{"compound": "hexagonal Sn₂In₃RhSr₃", "space_group": "No. 189", "system": "(10-10) surface, 20.0 Å thick", "method": "r2SCAN+SOC", "remark": "doubtful", "density of states within about 0.2 eV of the Fermi energy [states/eV per atom]": 0.619}
{"compound": "TiNbCAs", "space_group": "P63mc", "system": "neutral As interstitial, 32-atom cell, from the pure elements", "method": "MS2", "remark": "doubtful: it includes the strain energy of another functional's geometry", "defect formation energy [eV]": 5.3}
{"compound": "monoclinic PtLaGeSi", "space_group": "No. 11", "system": "(110) surface, 9.0 Å thick", "method": "PBEsol", "density of states within about 0.2 eV of the Fermi energy [states/eV per atom]": 0.583}
{"compound": "Pd₂Nb", "system": "(110) film, ~9 Å thick, outermost Nb replaced by Hf", "method": "HSE12s", "calculated bandgap [eV]": 0.0}
{"compound": "Na2Li2HfO4", "space_group": "P-1", "method": "HSE12", "calculated bandgap [eV]": 5.4}
{"compound": "orthorhombic ordered Cd₀.₂Zn₀.₈S₀.₄Se₀.₆", "space_group": "No. 44", "method": "PBEsol", "shear sound speed (polycrystalline) [km/s]": 2.300, "elastic-constant Debye temperature TD [K]": 273.4}
{"compound": "Sn4BiTe5", "space_group": "I4/m", "system": "Se substituting for Te (next to 1 Bi and 5 Sn), 1 in 15", "method": "HSE06", "density of states within about 0.4 eV of the Fermi energy [states/eV per atom]": 0.339}
{"compound": "KNaCd2Sb2", "space_group": "P-3m1", "system": "Ba substituting for K, 1 in 4", "method": "SCAN+rVV10", "remark": "doubtful: it includes the strain energy of another functional's geometry", "substitution energy E_sub [eV]": -1.0}